First-principles data

* Ga3O4 in C2/m: r2SCAN volume 11 Å³/atom
* CeTaC2 in R-3m: r2SCAN density 10.50 g/cm³, energy above competing phases 24 meV/atom, cohesive energy 7.32 eV/atom, states at Fermi level 0.52 per eV per atom